Calculated properties

## ThIr2Ge2 (space group P4/nmm)
PBEsol with the coupling to phonons, with spin-orbit coupling results
γ (with SOC): 9.12 mJ/(mol K²)